Calculated properties

We ran PBEsol on NaSbTi₂O₆ in C2/m and found that its formation energy is -2.4 eV/atom.

We ran LDA on YScZn2 in Fm-3m and found that its formation energy is -0.4 eV/atom.

We ran PET-OMat-S (machine-learned potential) on BaPtZn₂Si in I4mm and found that its formation energy is -0.5 eV/atom.

When Y2CuGe in Amm2 is calculated with HSE06, the formation energy is -0.7 eV/atom.

We ran LDA on Cd₄Se₂STe in Pm and found that its formation energy is -0.5 eV/atom.

When Ti₂CuAl in P4/mmm is calculated with HSE06, the formation energy is -0.2 eV/atom.

When SnHgZn3S3Te2 in Cm is calculated with HSE06, the formation energy is -0.5 eV/atom.

We ran r2SCAN+rVV10 on Ca₂Mg₃InZn₄ in C222 (remark: doubtful: it includes the strain energy of another functional's geometry) and found that its formation energy is -0.2 eV/atom.

When HfTaO₄ in I4₁md is calculated with PBEsol, the formation energy is -3.0 eV/atom.

We ran r2SCAN on chromium dinitride in P6̄m2 and found that its formation energy is -0.3 eV/atom.

When Mn₃HgTe₄ in R3m is calculated with AM05 (remark: not the ground state; doubtful: it includes the strain energy of another functional's geometry), the formation energy is 0.1 eV/atom.

We ran SevenNet-0 (machine-learned potential) on TiPdNi₂Ge₂ in P4mm and found that its formation energy is -0.6 eV/atom.

When Zn₂MgO₃ in P3̄m1 is calculated with WC, the formation energy is -1.8 eV/atom.

When Mn₃Ge in Fm3̄m is calculated with r2SCAN+rVV10, the formation energy is 0.0 eV/atom.

We ran r2SCAN on MnHfBr6 in R-3 and found that its formation energy is -1.5 eV/atom.

When C₂Si₃ in C2/m is calculated with r2SCAN, the formation energy is 0.3 eV/atom.